- Fm-3m SnTe(111) on P21/c Ba2Bi2O5(10-1): r2SCAN+rVV10 with HSE06 band edges valence offset (film less substrate) 2.81 eV, conduction offset (film less substrate) 0.331 eV
- orthorhombic LaAsTe(001)/cubic Si(100) heterojunction, fit 3: r2SCAN+rVV10 with HSE06 band edges valence offset (film less substrate) 0.328 eV, conduction offset (film less substrate) -0.333 eV
- Immm Li2PdO2(001) on Ia-3 La2O3(110): r2SCAN+rVV10 with HSE06 band edges valence offset (film less substrate) 0.846 eV, conduction offset (film less substrate) -0.818 eV
- Pbca HfO2(010) on Fm-3m Li2Se(111): r2SCAN+rVV10 with HSE06 band edges valence offset (film less substrate) -2.75 eV, conduction offset (film less substrate) -0.412 eV
- α-CaF₂(110)/spinel MgSc₂S₄(110) heterojunction: r2SCAN+rVV10 with HSE06 band edges valence offset (film less substrate) -4.12 eV, conduction offset (film less substrate) 2.77 eV
- orthorhombic MoO₃(100)/rhombohedral Al₂O₃(11-23) heterojunction: r2SCAN+rVV10 with HSE06 band edges valence offset (film less substrate) -1.34 eV, conduction offset (film less substrate) -6.33 eV
- cubic GaSb(110)/antifluorite Na₂O(110) heterojunction: r2SCAN+rVV10 with HSE06 band edges valence offset (film less substrate) 2.32 eV, conduction offset (film less substrate) -0.653 eV
- F-43m ScNiBi(110) on F-43m InP(110): r2SCAN+rVV10 with HSE06 band edges valence offset (film less substrate) 1.69 eV, conduction offset (film less substrate) 0.515 eV
- P4mm PbTiO3(100) on F-43m InSb(110): r2SCAN+rVV10 with HSE06 band edges valence offset (film less substrate) -1.79 eV, conduction offset (film less substrate) 0.981 eV
- SiO₂(100) [I-42d]/cubic MnS(100) heterojunction: r2SCAN+rVV10 with HSE06 band edges valence offset (film less substrate) -3.61 eV, conduction offset (film less substrate) 1.40 eV
- cubic Rb₂O(111)/rhombohedral RhF₃(01-12) heterojunction, fit 2: r2SCAN+rVV10 with HSE06 band edges valence offset (film less substrate) 1.24 eV, conduction offset (film less substrate) 0.780 eV
- cubic InAs(110)/t-HfO₂(100) heterojunction, fit 3: r2SCAN+rVV10 with HSE06 band edges valence offset (film less substrate) 3.02 eV, conduction offset (film less substrate) -2.99 eV
- Pna21 CdP2(100) on P4mm BaTiO3(110): r2SCAN+rVV10 with HSE06 band edges valence offset (film less substrate) 2.42 eV, conduction offset (film less substrate) 1.25 eV
- zinc-blende AgI(111)B/rhombohedral Al₂O₃(0001) heterojunction: r2SCAN+rVV10 with HSE06 band edges valence offset (film less substrate) 0.844 eV, conduction offset (film less substrate) -5.08 eV
- P-3m1 ThCu2P2(0001) on R-3m BaNiF6(11-20): r2SCAN+rVV10 with HSE06 band edges valence offset (film less substrate) 3.43 eV, conduction offset (film less substrate) -0.207 eV
- zircon-type YVO₄(100)/chalcopyrite AgAlTe₂(101) heterojunction: r2SCAN+rVV10 with HSE06 band edges valence offset (film less substrate) -3.64 eV, conduction offset (film less substrate) -1.14 eV